With r2SCAN, we obtain for Ag2SbBS4 (Pmn21) an atomic volume of 20 Å3/atom.
With r2SCAN, we obtain for TaAs (I41md) a bulk elastic modulus of 188 GPa.